PBEsol, Reuss's bound at 300 K gives NbSiSb [P4/nmm] a PBEsol Reuss bulk modulus KR at 300 K of 141 GPa.